Computed values

We ran r2SCAN + a Boltzmann size-effect model on Li2AuIn (F-43m) ((110) surface orientation, in-plane transport direction orthogonal to [1-10], no grain boundaries, purely diffuse surface scattering) (remark: not checked against measurements; its bulk resistivity comes from a calculation that missed its lab check) and found that its film resistivity ρ at t = 5 nm, T = 295 K is 17.7 μΩ cm, its film resistivity ρ at t = 10 nm, T = 295 K is 13.5 μΩ cm and its film resistivity ρ at t = 20 nm, T = 295 K is 11.2 μΩ cm.

We ran LAK + Landauer transport on the asymmetric 27.8° grain boundary (2 -8 7)/(-10 4 1) (Σ13) in bcc W (remark: the same calculation in r2SCAN missed its lab check) and found that its RA product is 1.73 fΩ m², its electron reflection coefficient R (mean), (2 -8 7) side incidence is 54.6 %, its electron reflection coefficient R (mean), (-10 4 1) side incidence is 57.0 % and its Landauer G/A is 0.3230 ×10¹⁵ S/m².

When B2H6 adsorbed on Cl-terminated Si(100)-(2×1) with one Cl per dimer atom (associative (non-dissociative) adsorption at 0.85 nm⁻²) is calculated with HSE06-D3//r2SCAN+rVV10 (remark: not checked against measurements), the E_slab+ads − E_slab − E_ads,free is -0.20 eV.

We ran TASK on r2SCAN+rVV10 geometries on a shorted capacitor of polar (Pca21) Hf0.5Zr0.5O2 (001) between Mo(110) electrodes (8 cation planes thick, ordered alloy, bcc Mo strained to fit the film, single domain, polarization counted from cubic fluorite, with Si in place of all the outermost cations at its top interface, at the top electrode) (remark: the same calculation in r2SCAN+rVV10 missed its lab check; an interface reacted; includes any change in the interface's bonding) and found that its electron barrier with polarization pointing away from the electrode minus that with it pointing toward the electrode is 0.69 eV.

When the interface between hcp Os(0001) and fcc Cu(111) (listed bottom to top, common cell with 13:16 surface unit cells, peak strain 1.2%, successive crystals' close-packed directions rotated 14°) is calculated with r2SCAN meta-GGA (remark: this method missed its lab check; an idealized interface), the work of adhesion between bottom Os and top Cu is 3.60 J m⁻².

When diffusion of interstitial B in wurtzite gallium nitride (P63mc) (path: the lowest for long-range travel within one plane, charge +1) is calculated with HSE06 hybrid DFT (remark: a rival form or path lies close; not checked against measurements), the lowest principal component of the activation elastic dipole tensor, transition state minus the orientation average of the ground state (positive if the crystal expands) is -18.7 eV, the middle principal value of the elastic dipole difference between the transition state and the orientational average of the ground state, positive for expansion is -6.6 eV and the max. principal value of the migration dipole tensor, transition state minus orientational average of the ground state (> 0 for expansion) is 6.0 eV.

We ran optB88-vdW//rev-vdW-DF2 on the splitting of surface-bound Al(CH3CH(CH3)O)I into adsorbed Al(CH3CH(CH3)O) and one iodine adatom on an Al3Ti(110) slab terminated by aluminum (remark: this method puts whole depositions too far uphill) and found that its ΔE of reaction with adsorbates at infinite separation is 0.80 eV.

When gaseous Bi(NH2) (name: amidobismuth) is calculated with ωB97M-V//ωB97X-D3(BJ), the ground state multiplicity M is 3.

When an O atom (neighbours Ga at 1.85 Å (which has 4 O), Ga at 1.88 Å (4 O), Ga at 1.92 Å (4 O); 3.63 Å from the defect) at an O vacancy holding one H (charge 0; as H on metal; the missing O was bonded to 3 Ga; nearest metals Ga at 1.7 Å, Ga at 1.9 Å, Ga at 2.1 Å, Ga at 2.8 Å and Ga at 3.1 Å) in amorphous Ga2O3 is calculated with LAK on r2SCAN geometries (remark: a learned potential made the glass; this form is never the stable one in HSE06), the N_s↑ − N_s↓ in the atom's PAW sphere is 0.012 electrons and the l = 1 projected spin population in the atom's PAW augmentation sphere is 0.055 electrons.

We ran r2SCAN on r2SCAN+rVV10 geometries on the reaction Si-H + H2S → Si-SH + H2 of one molecule with one Si-H bond in hydrogenated amorphous silicon carbon nitride (SiCN:H) with 39 at.% H (model composition Si36N22C28H54) (mean from a sample of 3 typical bonds) (remark: the same calculation in r2SCAN+rVV10 missed its lab check on reaction energies; the glass is a bond-switching model) and found that its final-state energy relative to the free reactant molecule and pristine glass (by-product in the gas phase, negative if exoergic) is -0.13 eV.

We ran HSE06 hybrid DFT on an As–As defect pair (As_Si–As_Si) in low quartz (silica) (charge +1, spin 1/2, about C1 symmetry, nucleus: O with 1 Si at 1.64 Å and 1 As at 1.72 Å, 1.72 Å from the atom with the most spin) (remark: this charge is never the stable one) and found that its local p-channel spin population (PAW-sphere projection) is 0.035 electrons.

We ran r2SCAN meta-GGA on Rh at a substitutional site (Rh_C) in diamond (carbon) (minimum-energy configuration at every charge state) and found that its V_rel (q = 0) is 12.4 Å³, its biaxial strain coefficient of the formation energy, (001) plane, tensile strain positive, charge state q = 0 is -622 meV/%, its lowest slope of formation energy vs. tensile strain among defect orientations, uniaxial stress along [110], charge 0 is -347 meV/% and its strain derivative of the defect formation energy for uniaxial stress along [110] (tensile strain positive), charge state 0, maximum over defect orientations is -267 meV/%.

When substitutional defect Sb_Ga in an unsupported GaSe sheet one monolayer thick is calculated with rev-vdW-DF2 (remark: a lower bound, as the guest's own compounds aren't counted; not checked against measurements), the formation enthalpy of the neutral defect in the Ga-rich limit, with the Sb chemical potential set by solid Sb is 2.21 eV and the formation enthalpy of the neutral defect in the Se-rich limit, with the Sb chemical potential set by solid Sb is 1.15 eV.

When a free-standing (101) film of 8 cation layers cut from polar orthorhombic (Pca21) Hf0.5Zr0.5O2 (polar axis c, Hf and Zr in alternate planes, with 1 × (O replaced by N on the positive face and H⁺ added on the negative face) per 37 Å² cell) is calculated with r2SCAN+rVV10 (remark: not checked against measurements), the mean bond distance from O to its 2 nearest-neighbor cations at the surface the polarization points away from is 1.98 Å, the mean Bader charge q_B of oxygen with 2 cation neighbours at the negatively polarised face is -1.24 e, the mean bond distance from O to its 3 nearest-neighbor cations at the surface the polarization points away from is 2.15 Å, the mean Bader charge q_B of oxygen with 3 cation neighbours at the negatively polarised face is -1.32 e, the average cation–OH bond length for 2-fold coordinated OH on the negative polar surface is 2.23 Å and the average Bader charge of OH coordinated to 2 cations on the negatively polarized surface is -0.71 e.

When Ti in place of one N atom in the top plane of the N-terminated ε-TaN(10-11) surface (Ti displaced from the lattice site after relaxation) is calculated with rev-vdW-DF2 (remark: this method missed its lab check on pure metals; magnetic, but relaxed without spin), the substitution energy (Ti taken from solid Ti, N returned to gaseous NH3 minus 3/2 H2) is 2.67 eV.

When Cu on Ti's site in Ti2AlN (P63/mmc) is calculated with RPBE on r2SCAN geometries (remark: not checked against measurements), the defect formation energy of dissolved Cu, chemical potentials fixed by bulk Cu and bulk Ti is 2.74 eV.